First-principles data

formula & space group & case & theory & remark & result & measured \\
\hline
Hf3 N1(11$\bar{2}$0) slab & P6$_3$22, hexagonal & slab thickness = 11.0 Å & optPBE-vdW & doubtful: it includes the strain energy of another functional's geometry & surface energy per unit area 2.62 J/m^2 & - \\
ScInAl & P-6m2 & - & LDA & - & volume per atom 19.3 A^3/atom & - \\
Ag4 Au1 & I4/mmm, tetragonal & - & PBEsol & - & ΔH$_f$ -0.03 eV atom⁻¹ & - \\
Mo1 Te6 V2 & C2/m, monoclinic & atomically thin sheet, 2 ML & HSE06+D3(BJ) & - & work function φ 4.71 eV & - \\
Pt2 Sn3 & P6$_3$/mmc, hexagonal & Ag$_\text{Pt}$ center, 25% Ag-doped & r²SCAN & - & electronic density of states near the Fermi level (within about 0.4 eV) 0.329 states/eV per atom & - \\
LiNbO3-type ZnTiO3 & R3c & Pt substituting for Zn, 1 in 8 & HSE06 & - & calculated widest band gap in the vicinity of the Fermi level 2.682 eV; calculated HOMO-LUMO energy gap ΔE$_{HL}$ 2.682 eV & undoped ZnTiO3 (R-3): band gap = 3.1 eV \\
Ru1 V2 & I4/mmm, tetragonal & Os$_\text{Ru}$ center, 1-in-9 replacement & r2SCAN+rVV10 & - & electronic density of states near the Fermi level (within about 0.4 eV) 0.733 states/eV per atom & - \\
Pd13 Pt3 & Amm2, orthorhombic & Au$_\text{Pd}$ center (site 2 of 7), 1-in-26 replacement & HSE06 & - & electronic density of states near the Fermi level (within about 0.4 eV) 1.179 states/eV per atom & - \\
HfTa4C3N & Cm & - & PET-OMAD-S (machine-learned potential) & - & Hill-averaged shear modulus G$_H$ 130.8 GPa; Young's modulus E in the Hill approximation 334.0 GPa; maximum phonon frequency at Γ (simulation cell) 681.8 cm^-1; alloy formation enthalpy from the I4/m parent compounds HfTa$_4$N$_4$ and HfTa$_4$C$_4$ 3.826 meV/atom; polycrystalline Poisson's ratio ν (Hill average) 0.277; isotropic aggregate V$_P$ 5.395 km s⁻¹ & - \\
As1 Ca1 Zn1(1 1 0) slab & C2/m, monoclinic & slab thickness = 11.6 Å & r²SCAN & - & calculated minimum direct band gap 0.479 eV & - \\
N2 Te3 Y4(0 1 0) slab & C2/m, monoclinic & slab thickness = 4.0 Å & AM05 & - & ionization potential (IP) 5.32 eV & - \\
Bi2 Ca1 O6 Sn1 & R3, rhombohedral & Ga$_\text{Sn}$ center, 1-in-4 replacement & PBEsol & - & substitution energy 1.24 eV & - \\
Y1 Zn2 Zr1(1 1 0) slab & P4/mmm, tetragonal & slab thickness = 7.2 Å & r2SCAN+SOC & - & surface energy per unit area 1.36 J/m^2 & - \\
La5GaSe4 & I4/m & - & PBEsol & - & ΔH$_f$ -1.74 eV atom⁻¹ & - \\
HfZrCoSi2 & I-4m2 & - & r²SCAN & doubtful: it includes the strain energy of another functional's geometry & ΔH$_f$ -0.48 eV atom⁻¹ & - \\
Tl3TiOF5 & P1 & Sb substituting for Ti, 1 in 4 & SOGGA & - & net μ$_{spin}$ per cell 1 μB; maximum local spin moment 0.263 μB & - \\
Au7 Pd4(1 0 0) slab & P$\bar{1}$, triclinic & slab thickness = 9.6 Å & r²SCAN & - & work function φ 4.96 eV & - \\
Sn2ZrF8 & C2/m & Bi substituting for Sn, 1 in 6 & HSE06 & doubtful: differences from other cells or methods may come from unequal k-meshes, smearings or other settings & maximum local spin moment 0.241 μB & - \\
Ag1 B1 O2 & C2/m, monoclinic & Ag$_\text{i}$[0] center, 32-atom supercell, referenced to the pure elements & WC & doubtful: it includes the strain energy of another functional's geometry & E$_f$ 2.09 eV & - \\
Cd1 Hg4 Se2 Te3(11$\bar{2}$0) slab & R3m, rhombohedral & slab thickness = 4.5 Å & HSE12s & - & calculated minimum direct band gap 2.021 eV & - \\
Bi1 Sc5(0 1 0) slab & Cmmm, orthorhombic & slab thickness = 13.9 Å & HISS & - & electronic density of states near the Fermi level (within about 0.2 eV) 1.313 states/eV per atom & - \\
Zn4O3S & I-42m & (100) surface, 11.9 Å film & BLYP & - & ionization potential (IP) 4.00 eV & - \\
As1 Ru1 Sb1(0 1 0) slab & P2$_1$/c, monoclinic & slab thickness = 16.1 Å & r²SCAN & - & calculated E$_{gap}$ 0.19 eV & - \\
In3 Sc2 Sr1 & P4/mmm, tetragonal & Sc$_\text{Sr}$[0] center, cell size N$_{atoms}$ = 24 & HSE06 & - & electronic density of states near the Fermi level (within about 0.4 eV) 0.531 states/eV per atom & - \\
Au1 Ni1 Sn4(0 0 1) slab & P2$_1$/c, monoclinic & slab thickness = 13.2 Å & LDA & doubtful: it includes the strain energy of another functional's geometry & surface energy per unit area 0.50 J/m^2 & - \\
Ti2Rh & I4/mmm & Si substituting for Ti, 1 in 18 & r²SCAN & - & substitution energy -0.42 eV & - \\
In1 N1 Zr3 & Cmcm, orthorhombic & C$_\text{N}$ center, 1-in-6 replacement & HSE06 & - & electronic density of states near the Fermi level (within about 0.4 eV) 0.430 states/eV per atom & - \\
Se4 Ta3 Te2 & Cm, monoclinic & - & LDA & - & volume per atom 22.3 A^3/atom & - \\
Al2 Mo1 N4 W1(11$\bar{2}$0) slab & P3m1, trigonal & slab thickness = 4.5 Å & HISS & - & ionization potential (IP) 3.78 eV & - \\
As3 Ga2 In2 P1 & Amm2, orthorhombic & Ti$_\text{In}$ center, 1-in-8 replacement & r2SCAN+rVV10 & doubtful: it includes the strain energy of another functional's geometry & substitution energy -0.01 eV & - \\
Be1 Te3 Zn2(11$\bar{2}$0) slab & P3m1, trigonal & slab thickness = 6.3 Å & r²SCAN & - & ionization potential (IP) 5.56 eV & - \\
Ca1 La9 Y2 & P4/mmm, tetragonal & Va$_\text{La}$[0] center (site 4 of 4), cell size N$_{atoms}$ = 24 & r2SCAN+SOC & - & electronic density of states near the Fermi level (within about 0.4 eV) 1.450 states/eV per atom & - \\